crystal; space group; case; functional; remark; result
Ag2In5Sn(0 1 0) surface; Cm, No. 8; slab thickness = 6.4 Å; r2SCAN; -; computed band gap 0.00 eV
GaAl2N3; -; (010) film, about 14 Å thick ({110} on the underlying cubic axes); HSEsol; -; computed band gap 3.72 eV
Al2FeHf2Ir2Mn; P-4m2, No. 115; Zn_Mn, 1 of 4 replaced; PBEsol; -; substitution energy -0.10 eV
InPS; P21/m; -; HSE06; -; computed band gap 0.00 eV
Hf5InRu4(1 1 0) surface; P4/mmm, No. 123; slab thickness = 6.7 Å; r2SCAN; -; "mean distance to the nearest neighbour 2.763 Å; distance between the film's outermost nuclei 4.804 Å; shortest distance between two atoms 2.630 Å"
AuCa6Pt5(0 0 1) surface; Immm, No. 71; slab thickness = 7.3 Å; PBEsol; -; surface energy 0.94 J/m2
YNi4ZnSn2; R-3m; (11-20) surface, 6.3 Å film; HSE06; -; computed band gap 0.00 eV
Pt7Ni4; P-1; (100) surface, 9.1 Å film; BEEF-vdW; -; net magnetic moment 0.49 μB/atom
Fe2RuSn3; Imma; -; PBEsol; -; "density 8.757 g/cm³; mean distance to the nearest neighbour 2.598 Å; lattice constant a 8.773 Å; lattice constant b 9.176 Å; lattice constant c 5.361 Å; mean distance from Fe to its 10 nearest neighbours 2.665 Å"
CuNiS4; C2/c, No. 15; -; HISS; -; computed band gap 0.00 eV
SrOsO3; C2/m; (001) surface, 12.3 Å film; HSE06; -; ionization energy 4.94 eV
Cr3Rh7(1 0 0) surface; C2/m, No. 12; slab thickness = 13.2 Å; r2SCAN; "not the ground state; doubtful: it includes the strain energy of another functional's geometry"; surface energy 2.24 J/m2
AlF7MgNa2 weberite; -; neutral V_Na (4-fold site), 44-atom supercell; r²SCAN+D4; -; "computed widest gap near the Fermi level 8.001 eV; computed gap between filled and empty levels 0.000 eV"
GdSn3; P4/mmm, No. 123; Y_Gd, 1 of 8 replaced; PBEsol; -; "lattice constant a 4.645 Å; lattice constant c 4.651 Å; mean distance from the doped site to its 12 nearest neighbours 3.282 Å; change in volume per atom 0.014 %"
LiLuSTe; P3m1, No. 156; Cl_Te, 1 of 9 replaced; r2SCAN; doubtful: the moment doesn't fit the electron count, so bands are partly filled on this k-mesh; "computed widest gap near the Fermi level 2.152 eV; computed gap between filled and empty levels 0.000 eV"
GaBPSb; Cm; Se substituting for P (next to 1 B), 1 in 6; LDA; -; density of states within about 0.4 eV of the Fermi level 0.178 states/eV per atom